Simulation summary

| compound | space group | theory | remark | lattice thermal conductivity along a at 300 K by the Boltzmann equation in r2SCAN+U [W/(m K)] | lattice thermal conductivity along b at 300 K by the Boltzmann equation in r2SCAN+U [W/(m K)] | lattice thermal conductivity along c at 300 K by the Boltzmann equation in r2SCAN+U [W/(m K)] | lattice thermal conductivity in its best direction at 300 K by the Boltzmann equation in r2SCAN+U [W/(m K)] | mean lattice thermal conductivity with one isotope of each element at 300 K by the Boltzmann equation in r2SCAN+U [W/(m K)] |
|---|---|---|---|---|---|---|---|---|
| cobalt manganite | I41/amd, No. 141 | r²SCAN+U | without scattering by spins | 22.52 | 22.52 | 13.91 | 22.52 | 19.66 |
| ZnAlCrO4 | Imma, No. 74 | r²SCAN+U | without scattering by spins | 31.29 | 35.14 | 34.77 | 35.14 | 34.86 |
| Cr2SnTeO8 | Cmmm, No. 65 | r²SCAN+U | without scattering by spins | 33.48 | 25.68 | 47.47 | 47.47 | 36.97 |
| Sr2Mn(CO3)F5 | P21/c, No. 14 | r²SCAN+U | without scattering by spins | 1.03 | 1.00 | 1.18 | 1.21 | 1.08 |
| Li2NiO2F | C2/m | r²SCAN+U | without scattering by spins | 7.85 | 13.95 | 2.67 | 13.95 | 8.27 |
| Li4GaCr3O8 | P2/m, No. 10 | r²SCAN+U | without scattering by spins | 11.52 | 10.90 | 6.15 | 11.53 | 9.37 |
| BaGd2NiO5 | Immm | r²SCAN+U | without scattering by spins | 3.73 | 2.86 | 2.29 | 3.73 | 2.97 |
| Ba2V3O9 | P21, No. 4 | r²SCAN+U | without scattering by spins | 0.71 | 1.09 | 0.87 | 1.09 | 0.88 |